Calculated properties

* Hf2TaW3 in P63/mmc, (21-30) surface: r2SCAN meta-GGA work function 3.88 eV